Within r2SCAN, a Ga atom (bonded to 4 O at 1.77 to 1.92 Å) in InGaZnO4 (amorphous, low density, 5.53 g/cm³) (non-defective cell, melt-quench realization 2) (remark: such values missed their lab check; a learned potential made the glass) is found to have a gallium-71 quadrupolar coupling C_Q of 21.2 MHz and an EFG tensor asymmetry of 0.69.

Within LAK on r2SCAN geometries, a Ga atom (bonded to 4 O; 3.47 Å from the defect) at an O vacancy (charge 0; the missing O was bonded to 2 Ga and 1 Zn; nearest metals Ga at 1.6 Å, Ga at 1.6 Å, Zn at 2.9 Å, Zn at 3.4 Å and Zn at 3.4 Å) in a-GaZnO (Ga:Zn = 1:2) (remark: such values missed their lab check; a learned potential made the glass; includes a lasting rearrangement of the glass) is found to have a gallium-71 quadrupolar coupling C_Q of 19.3 MHz.

Within LAK on r2SCAN geometries, a Ga atom (bonded to 4 O; to 6 O without the defect; 2.20 Å from the defect) at an O vacancy holding one H (charge +1; as H on metal; the missing O was bonded to 2 In, 1 Ga and 1 Zn; nearest metals In at 2.1 Å, In at 2.2 Å, Ga at 2.2 Å, Zn at 2.6 Å and Zn at 3.6 Å) in amorphous In-Ga-Zn oxide (In:Ga:Zn = 1:3:2) (remark: such values missed their lab check; a learned potential made the glass) is found to have a gallium-71 quadrupolar coupling C_Q of 27.7 MHz.

Within LAK on r2SCAN geometries, a Ga atom (bonded to 6 O at 1.91 to 2.25 Å) in amorphous form of Ga2O3 (non-defective cell, melt-quench realization 2) (remark: such values missed their lab check; a learned potential made the glass) is found to have a gallium-71 quadrupolar coupling C_Q of 17.2 MHz.

Within LAK on r2SCAN geometries, a Ga atom (bonded to 4 O at 1.80 to 1.88 Å) in In-Ga-Zn oxide (amorphous, 2:2:1 metal atomic ratio) (non-defective cell, melt-quench realization 8) (remark: such values missed their lab check; a learned potential made the glass) is found to have a gallium-71 quadrupolar coupling C_Q of -16.6 MHz.

A Ga atom (bonded to 4 O; 2.41 Å from the defect) at interstitial H (charge +1; as a hydroxyl; nearest metals Ga at 2.4 Å, In at 2.5 Å, Zn at 2.6 Å, In at 2.6 Å and Zn at 3.0 Å) in amorphous In-Ga-Zn oxide (In:Ga:Zn = 2:1:1) was studied in HSE06 on r2SCAN geometries (remark: such values missed their lab check; a learned potential made the glass), where its gallium-71 quadrupolar coupling C_Q equals 11.1 MHz.

Within HSE06 on r2SCAN geometries, a Ga atom (bonded to 4 O; 3.41 Å from the defect) at an O vacancy holding two H (charge 0; as two H on metals; the missing O was bonded to 3 Ga; nearest metals Ga at 1.8 Å, Ga at 2.0 Å, Ga at 2.4 Å, Ga at 2.8 Å and Zn at 3.2 Å) in In-Ga-Zn oxide (amorphous, 1:4:1 metal atomic ratio) (remark: such values missed their lab check; a learned potential made the glass) is found to have a gallium-71 quadrupolar coupling C_Q of -10.4 MHz.

Within HSE06 on r2SCAN geometries, a Ga atom (bonded to 4 O; 2.49 Å from the defect) at interstitial H (charge +1; as a hydroxyl; nearest metals Zn at 2.3 Å, Ga at 2.5 Å, In at 2.7 Å, Zn at 2.8 Å and Ga at 3.0 Å) in In-Ga-Zn oxide (amorphous, 1:2:1 metal atomic ratio) (remark: such values missed their lab check; a learned potential made the glass; includes a lasting rearrangement of the glass) is found to have a gallium-71 quadrupolar coupling C_Q of 20.3 MHz.

A Ga atom (bonded to 4 O; to 5 O without the defect; 2.18 Å from the defect) at an O vacancy holding one H (charge +1; as H on metal; the missing O was bonded to 3 In and 1 Ga; nearest metals In at 2.1 Å, Ga at 2.2 Å, In at 2.3 Å, In at 2.7 Å and Zn at 3.0 Å) in amorphous In-Ga-Zn oxide (In:Ga:Zn = 4:1:1) was studied in HSE06 on r2SCAN geometries (remark: such values missed their lab check; a learned potential made the glass), where its gallium-71 quadrupolar coupling C_Q equals 34.3 MHz.

Within r2SCAN, a Ga atom (bonded to 4 O at 1.86 to 1.87 Å) in a-GaZnO (Ga:Zn = 1:1) (non-defective cell, melt-quench realization 2) (remark: such values missed their lab check; a learned potential made the glass) is found to have a gallium-71 quadrupolar coupling C_Q of -7.9 MHz and an EFG tensor asymmetry of 0.76.